Simulation summary

## the gas-phase dissociation Nb(NH2)2⁺ → Nb(NH2)⁺ + NH2
ωB97M-V//ωB97X-D3(BJ) results
remark: not checked against measurements
energy change on dissociation at 0 K: 4.12 eV

## the gas-phase dissociation InMe2(dmae)⁻ (rearranged) → InMe2⁻ + dmae, dmae: 2-dimethylaminoethoxo
ωB97M-V//ωB97X-D3(BJ) results
remark: not checked against measurements; the ion is at best metastable; a dipole-bound anion wouldn't show in this basis
energy change on dissociation at 0 K: 2.70 eV

## gas-phase dissociation ZrCl3(NEtMe)⁻ → ZrCl2(NEtMe) + Cl⁻
ωB97M-V//ωB97X-D3(BJ) results
remark: not checked against measurements
energy change on dissociation at 0 K: 2.54 eV

## gas-phase dissociation ZnCl(NEt2)⁺ → Zn(NEt2) + Cl⁺
ωB97M-V//ωB97X-D3(BJ) results
remark: not checked against measurements
energy change on dissociation at 0 K: 9.99 eV

## gas-phase dissociation SiCl(NHMe)⁺ → SiCl + NHMe⁺ (rearranged)
ωB97M-V//ωB97X-D3(BJ) results
remark: not checked against measurements
energy change on dissociation at 0 K: 1.47 eV

## gas-phase dissociation CMe2⁻ → CMe + CH3⁻
ωB97M-V//ωB97X-D3(BJ) results
remark: not checked against measurements
energy change on dissociation at 0 K: 3.71 eV

## the gas-phase dissociation AlMe3(NMe3)⁺ → AlMe2(NMe3)⁺ + CH3
ωB97M-V//ωB97X-D3(BJ) results
remark: not checked against measurements
energy change on dissociation at 0 K: 0.49 eV

## gas-phase dissociation SiH2(NHMe2)⁺ → SiH2⁺ + HNMe2
ωB97M-V//ωB97X-D3(BJ) results
remark: not checked against measurements
energy change on dissociation at 0 K: 3.63 eV

## SiF2(NCO) + F⁺ dissociation channel of isolated SiF3(NCO)⁺
ωB97M-V//ωB97X-D3(BJ) results
remark: not checked against measurements
energy change on dissociation at 0 K: 12.60 eV

## gas-phase elimination of atomic bromine from MoCl2Br3⁺ yielding MoCl2Br2⁺
ωB97M-V//ωB97X-D3(BJ) results
remark: not checked against measurements; a ground state's spin is unsure
energy change on dissociation at 0 K: 0.53 eV

## gas-phase dissociation HfCp2F⁻ → HfCp2 + F⁻
ωB97M-V//ωB97X-D3(BJ) results
remark: not checked against measurements; a ground state's spin is unsure
energy change on dissociation at 0 K: 3.67 eV

## gas-phase dissociation Ge(OEt)4⁺ → Ge(OEt)3 + OEt⁺ (rearranged)
ωB97M-V//ωB97X-D3(BJ) results
remark: not checked against measurements
energy change on dissociation at 0 K: 1.02 eV

## F⁻ formation from gas-phase CFClI2⁻ by neutral loss of CClI2
ωB97M-V//ωB97X-D3(BJ) results
remark: not checked against measurements
energy change on dissociation at 0 K: 2.73 eV

## gas-phase dissociation Ru(dmbd)(CO)3⁺ → Ru(dmbd)(CO)2⁺ + CO, dmbd: 2,3-dimethylbutadiene
ωB97M-V//ωB97X-D3(BJ) results
remark: not checked against measurements; far from the other functionals
energy change on dissociation at 0 K: 1.05 eV

## gas-phase dissociation Ir(C5Me5)(C2H4)⁺ → Ir(C2H4)⁺ + C5Me5
ωB97M-V//ωB97X-D3(BJ) results
remark: not checked against measurements
energy change on dissociation at 0 K: 5.33 eV

## gas-phase dissociation AcOEt⁻ (in loosely held pieces) → CH3CHOC(O)CH3 + H⁻, parent molecule: ethyl acetate
ωB97M-V//ωB97X-D3(BJ) results
remark: not checked against measurements; the ion is at best metastable
energy change on dissociation at 0 K: 2.99 eV

## gas-phase dissociation Ru(OMe)2⁺ → Ru(OMe) + OCH3⁺ (rearranged)
ωB97M-V//ωB97X-D3(BJ) results
remark: not checked against measurements; a ground state's spin is unsure
energy change on dissociation at 0 K: 2.78 eV

## As(NCO)2⁺ + NCO dissociation channel of isolated As(NCO)3⁺
ωB97M-V//ωB97X-D3(BJ) results
remark: not checked against measurements
energy change on dissociation at 0 K: 1.34 eV

## TiF⁺ + NH2 dissociation channel of isolated TiF(NH2)⁺
ωB97M-V//ωB97X-D3(BJ) results
remark: not checked against measurements
energy change on dissociation at 0 K: 3.83 eV

## gas-phase elimination of atomic oxygen from AsOI⁺ yielding AsI⁺
ωB97M-V//ωB97X-D3(BJ) results
remark: not checked against measurements
energy change on dissociation at 0 K: 3.90 eV

## gas-phase dissociation SiH2(NEt2)⁺ → SiH2 + NEt2⁺ (rearranged)
ωB97M-V//ωB97X-D3(BJ) results
remark: not checked against measurements
energy change on dissociation at 0 K: 1.86 eV

## the gas-phase dissociation AlMe2(OAc)⁻ → AlMe2 + OAc⁻
ωB97M-V//ωB97X-D3(BJ) results
remark: not checked against measurements; the ion is at best metastable
energy change on dissociation at 0 K: 2.61 eV

## O⁻ formation from gas-phase MoOCl⁻ by neutral loss of MoCl
ωB97M-V//ωB97X-D3(BJ) results
remark: not checked against measurements; unsure, as CCSD(T) disagrees; a ground state's spin is unsure
energy change on dissociation at 0 K: 6.11 eV

## gas-phase dissociation Co(CO)(NO)(SMe2)⁻ → Co(CO)(SMe2) + NO⁻
ωB97M-V//ωB97X-D3(BJ) results
remark: not checked against measurements; spin-contaminated
energy change on dissociation at 0 K: 2.14 eV